DFT results

compound	symmetry	case	theory	result
Au2Ag3	-	(100)-oriented film, thickness ≈ 10 Å, Zn substituted for the outermost Ag	GGA-PBEsol	vacuum work function 4.79 eV
BaH2TeO2F4(1 0 0) surface	Pmn2_1	12.3 Å thick film	r²SCAN+D3(BJ)-ATM	ionization potential (IP) 7.18 eV